Simulation summary

Calculations on orthorhombic TiIrSi2 [Pmmm] with PET-OMat-S (machine-learned potential) yield a lowest optical phonon at the zone centre (negative if imaginary) of 97.34 cm⁻¹.
As measured, unstrained RbBe2BO3F2 (R32) has a size of the birefringence of 0.0751 (single crystal, at 546 nm). With GGA-PBE, we obtain for rhombohedral RbBe2BO3F2 [R32] (using the KBe2BO3F2 cell parameters) a lowest optical phonon at the zone centre (negative if imaginary) of 77.43 cm⁻¹, a mean electronic relative permittivity of 2.248, a long-wavelength refractive index (mean over directions) of 1.499 and a birefringence (extraordinary less ordinary index) of -0.082.